Relaxed structures from a DFT study of CH2CH2CO adsorbed on Ir(100)

They can include metastable forms and reference structures, such as a clean host or a free molecule. Learned potentials proposed many of the starting structures, and made any amorphous part.

A slab (C3H4Ir80O), relaxed in rev-vdW-DF2 with the first 48 atoms held:
88
Lattice="10.9144 0 0 0 10.9144 0 0 0 25" pbc="T T F"
Ir 0 0 6
Ir 2.729 0 6
Ir 5.457 0 6
Ir 8.186 0 6
Ir 0 2.729 6
Ir 2.729 2.729 6
Ir 5.457 2.729 6
Ir 8.186 2.729 6
Ir 0 5.457 6
Ir 2.729 5.457 6
Ir 5.457 5.457 6
Ir 8.186 5.457 6
Ir 0 8.186 6
Ir 2.729 8.186 6
Ir 5.457 8.186 6
Ir 8.186 8.186 6
Ir 1.364 1.364 7.929
Ir 4.093 1.364 7.929
Ir 6.822 1.364 7.929
Ir 9.55 1.364 7.929
Ir 1.364 4.093 7.929
Ir 4.093 4.093 7.929
Ir 6.822 4.093 7.929
Ir 9.55 4.093 7.929
Ir 1.364 6.822 7.929
Ir 4.093 6.822 7.929
Ir 6.822 6.822 7.929
Ir 9.55 6.822 7.929
Ir 1.364 9.55 7.929
Ir 4.093 9.55 7.929
Ir 6.822 9.55 7.929
Ir 9.55 9.55 7.929
Ir 0 0 9.859
Ir 2.729 0 9.859
Ir 5.457 0 9.859
Ir 8.186 0 9.859
Ir 0 2.729 9.859
Ir 2.729 2.729 9.859
Ir 5.457 2.729 9.859
Ir 8.186 2.729 9.859
Ir 0 5.457 9.859
Ir 2.729 5.457 9.859
Ir 5.457 5.457 9.859
Ir 8.186 5.457 9.859
Ir 0 8.186 9.859
Ir 2.729 8.186 9.859
Ir 5.457 8.186 9.859
Ir 8.186 8.186 9.859
Ir 1.357 1.372 11.838
Ir 4.097 1.359 11.811
Ir 6.822 1.363 11.816
Ir 9.552 1.365 11.826
Ir 4.093 4.092 11.825
Ir 6.821 4.091 11.816
Ir 9.55 4.089 11.827
Ir 1.378 6.808 11.83
Ir 4.079 6.805 11.834
Ir 6.813 6.828 11.807
Ir 9.547 6.828 11.804
Ir 4.095 9.547 11.811
Ir 1.365 9.553 11.814
Ir 6.82 9.55 11.812
Ir 9.546 9.553 11.813
Ir 1.352 4.09 11.851
Ir 5.461 2.726 13.637
Ir 8.176 2.727 13.636
Ir 5.479 5.462 13.636
Ir 8.179 5.464 13.631
Ir 10.88 5.489 13.627
Ir 2.729 8.211 13.641
Ir 5.458 8.189 13.638
Ir 8.184 8.185 13.636
Ir 10.913 8.19 13.634
Ir 2.736 10.911 13.635
Ir 5.458 10.912 13.637
Ir 8.182 10.911 13.637
Ir 10.911 10.895 13.636
Ir 2.74 2.727 13.71
Ir 10.889 2.721 13.727
Ir 2.748 5.519 13.725
C 2.288 3.475 15.482
O 2.488 4.703 15.701
C 0.017 2.766 15.859
H 10.472 3.725 16.142
H 10.308 1.939 16.226
H 1.789 1.63 16.443
C 1.447 2.674 16.437
H 1.499 3.097 17.455

A slab (C3H4Ir80O), relaxed in rev-vdW-DF2 with the first 48 atoms held:
88
Lattice="10.9144 0 0 0 10.9144 0 0 0 25" pbc="T T F"
Ir 0 0 6
Ir 2.729 0 6
Ir 5.457 0 6
Ir 8.186 0 6
Ir 0 2.729 6
Ir 2.729 2.729 6
Ir 5.457 2.729 6
Ir 8.186 2.729 6
Ir 0 5.457 6
Ir 2.729 5.457 6
Ir 5.457 5.457 6
Ir 8.186 5.457 6
Ir 0 8.186 6
Ir 2.729 8.186 6
Ir 5.457 8.186 6
Ir 8.186 8.186 6
Ir 1.364 1.364 7.929
Ir 4.093 1.364 7.929
Ir 6.822 1.364 7.929
Ir 9.55 1.364 7.929
Ir 1.364 4.093 7.929
Ir 4.093 4.093 7.929
Ir 6.822 4.093 7.929
Ir 9.55 4.093 7.929
Ir 1.364 6.822 7.929
Ir 4.093 6.822 7.929
Ir 6.822 6.822 7.929
Ir 9.55 6.822 7.929
Ir 1.364 9.55 7.929
Ir 4.093 9.55 7.929
Ir 6.822 9.55 7.929
Ir 9.55 9.55 7.929
Ir 0 0 9.859
Ir 2.729 0 9.859
Ir 5.457 0 9.859
Ir 8.186 0 9.859
Ir 0 2.729 9.859
Ir 2.729 2.729 9.859
Ir 5.457 2.729 9.859
Ir 8.186 2.729 9.859
Ir 0 5.457 9.859
Ir 2.729 5.457 9.859
Ir 5.457 5.457 9.859
Ir 8.186 5.457 9.859
Ir 0 8.186 9.859
Ir 2.729 8.186 9.859
Ir 5.457 8.186 9.859
Ir 8.186 8.186 9.859
Ir 1.36 1.359 11.808
Ir 4.091 1.374 11.815
Ir 6.822 1.363 11.808
Ir 9.546 1.36 11.81
Ir 1.357 4.088 11.807
Ir 4.088 4.108 11.843
Ir 6.823 4.087 11.809
Ir 9.543 4.093 11.818
Ir 1.369 6.809 11.827
Ir 4.083 6.826 11.83
Ir 6.819 6.818 11.808
Ir 9.551 6.814 11.816
Ir 1.379 9.532 11.834
Ir 6.81 9.54 11.825
Ir 4.093 9.555 11.821
Ir 9.55 9.551 11.809
Ir 2.727 0.011 13.635
Ir 5.461 0.019 13.634
Ir 8.187 0.004 13.636
Ir 10.912 0.002 13.637
Ir 2.722 2.711 13.629
Ir 5.463 2.73 13.638
Ir 8.181 2.727 13.636
Ir 10.908 2.721 13.631
Ir 10.898 5.447 13.629
Ir 8.164 5.452 13.635
Ir 8.205 8.187 13.631
Ir 10.898 8.185 13.635
Ir 5.454 5.486 13.716
Ir 2.665 8.211 13.701
Ir 5.539 8.223 13.685
Ir 2.673 5.435 13.829
C 4.206 6.258 15.122
O 4.146 7.639 15.187
C 2.37 5.145 15.935
H 2.067 4.119 16.175
H 1.598 5.861 16.246
C 3.771 5.557 16.395
H 4.41 4.684 16.587
H 3.792 6.234 17.264

A slab (C3H4Ir80O), relaxed in rev-vdW-DF2 with the first 48 atoms held:
88
Lattice="10.9144 0 0 0 10.9144 0 0 0 25" pbc="T T F"
Ir 0 0 6
Ir 2.729 0 6
Ir 5.457 0 6
Ir 8.186 0 6
Ir 0 2.729 6
Ir 2.729 2.729 6
Ir 5.457 2.729 6
Ir 8.186 2.729 6
Ir 0 5.457 6
Ir 2.729 5.457 6
Ir 5.457 5.457 6
Ir 8.186 5.457 6
Ir 0 8.186 6
Ir 2.729 8.186 6
Ir 5.457 8.186 6
Ir 8.186 8.186 6
Ir 1.364 1.364 7.929
Ir 4.093 1.364 7.929
Ir 6.822 1.364 7.929
Ir 9.55 1.364 7.929
Ir 1.364 4.093 7.929
Ir 4.093 4.093 7.929
Ir 6.822 4.093 7.929
Ir 9.55 4.093 7.929
Ir 1.364 6.822 7.929
Ir 4.093 6.822 7.929
Ir 6.822 6.822 7.929
Ir 9.55 6.822 7.929
Ir 1.364 9.55 7.929
Ir 4.093 9.55 7.929
Ir 6.822 9.55 7.929
Ir 9.55 9.55 7.929
Ir 0 0 9.859
Ir 2.729 0 9.859
Ir 5.457 0 9.859
Ir 8.186 0 9.859
Ir 0 2.729 9.859
Ir 2.729 2.729 9.859
Ir 5.457 2.729 9.859
Ir 8.186 2.729 9.859
Ir 0 5.457 9.859
Ir 2.729 5.457 9.859
Ir 5.457 5.457 9.859
Ir 8.186 5.457 9.859
Ir 0 8.186 9.859
Ir 2.729 8.186 9.859
Ir 5.457 8.186 9.859
Ir 8.186 8.186 9.859
Ir 1.365 1.363 11.813
Ir 4.094 1.362 11.814
Ir 6.826 1.369 11.834
Ir 9.547 1.367 11.831
Ir 1.365 4.093 11.814
Ir 4.093 4.093 11.813
Ir 6.822 4.09 11.837
Ir 9.549 4.086 11.838
Ir 1.364 6.824 11.816
Ir 4.093 6.826 11.815
Ir 6.819 6.825 11.825
Ir 9.553 6.822 11.828
Ir 6.824 9.548 11.822
Ir 9.549 9.547 11.822
Ir 1.367 9.551 11.812
Ir 4.09 9.552 11.812
Ir 2.729 0.001 13.638
Ir 0.024 2.724 13.632
Ir 2.733 2.728 13.636
Ir 5.439 2.726 13.636
Ir 0.015 5.46 13.639
Ir 2.728 5.458 13.636
Ir 5.435 5.464 13.633
Ir 0.008 8.189 13.638
Ir 2.729 8.187 13.637
Ir 5.449 8.191 13.638
Ir 0.004 10.91 13.637
Ir 5.455 10.912 13.638
Ir 8.186 10.912 13.64
Ir 8.189 2.734 13.709
Ir 8.182 5.462 13.691
Ir 8.186 8.202 13.654
C 8.013 5.499 15.719
C 8.318 2.937 15.81
H 9.393 2.915 16.052
H 7.855 2.032 16.233
H 6.568 4.111 16.318
O 8.132 6.549 16.31
C 7.669 4.179 16.405
H 7.912 4.283 17.478

A slab (C3H4Ir80O), relaxed in rev-vdW-DF2 with the first 48 atoms held:
88
Lattice="10.9144 0 0 0 10.9144 0 0 0 25" pbc="T T F"
Ir 0 0 6
Ir 2.729 0 6
Ir 5.457 0 6
Ir 8.186 0 6
Ir 0 2.729 6
Ir 2.729 2.729 6
Ir 5.457 2.729 6
Ir 8.186 2.729 6
Ir 0 5.457 6
Ir 2.729 5.457 6
Ir 5.457 5.457 6
Ir 8.186 5.457 6
Ir 0 8.186 6
Ir 2.729 8.186 6
Ir 5.457 8.186 6
Ir 8.186 8.186 6
Ir 1.364 1.364 7.929
Ir 4.093 1.364 7.929
Ir 6.822 1.364 7.929
Ir 9.55 1.364 7.929
Ir 1.364 4.093 7.929
Ir 4.093 4.093 7.929
Ir 6.822 4.093 7.929
Ir 9.55 4.093 7.929
Ir 1.364 6.822 7.929
Ir 4.093 6.822 7.929
Ir 6.822 6.822 7.929
Ir 9.55 6.822 7.929
Ir 1.364 9.55 7.929
Ir 4.093 9.55 7.929
Ir 6.822 9.55 7.929
Ir 9.55 9.55 7.929
Ir 0 0 9.859
Ir 2.729 0 9.859
Ir 5.457 0 9.859
Ir 8.186 0 9.859
Ir 0 2.729 9.859
Ir 2.729 2.729 9.859
Ir 5.457 2.729 9.859
Ir 8.186 2.729 9.859
Ir 0 5.457 9.859
Ir 2.729 5.457 9.859
Ir 5.457 5.457 9.859
Ir 8.186 5.457 9.859
Ir 0 8.186 9.859
Ir 2.729 8.186 9.859
Ir 5.457 8.186 9.859
Ir 8.186 8.186 9.859
Ir 1.365 1.366 11.814
Ir 4.094 1.367 11.814
Ir 6.826 1.36 11.834
Ir 9.547 1.361 11.832
Ir 1.367 4.092 11.812
Ir 4.09 4.09 11.812
Ir 6.824 4.094 11.822
Ir 9.549 4.096 11.822
Ir 1.364 6.819 11.816
Ir 4.092 6.817 11.814
Ir 6.819 6.817 11.825
Ir 9.553 6.821 11.828
Ir 1.365 9.55 11.814
Ir 4.092 9.55 11.813
Ir 6.822 9.553 11.837
Ir 9.549 9.557 11.838
Ir 0.024 0.004 13.632
Ir 2.733 0.001 13.636
Ir 5.438 0.003 13.636
Ir 0.004 2.733 13.638
Ir 2.729 2.727 13.638
Ir 5.455 2.731 13.639
Ir 8.186 2.731 13.641
Ir 0.008 5.454 13.639
Ir 2.729 5.456 13.637
Ir 5.449 5.452 13.638
Ir 0.015 8.182 13.639
Ir 2.728 8.184 13.636
Ir 5.435 8.179 13.633
Ir 8.186 5.44 13.654
Ir 8.182 8.18 13.689
Ir 8.188 10.908 13.71
C 8.006 8.136 15.716
C 8.31 10.697 15.811
H 9.385 10.712 16.055
H 7.85 0.687 16.235
O 8.128 7.087 16.307
H 6.554 9.525 16.303
C 7.655 9.455 16.4
H 7.89 9.35 17.475
